{"compound": "Ca5Cu2N4", "space_group": "P4/ncc, No. 130", "method": "hybrid DFT (HSE06)", "calculated Eg^dir [eV]": 1.21, "calculated E_gap with SO coupling [eV]": 1.19}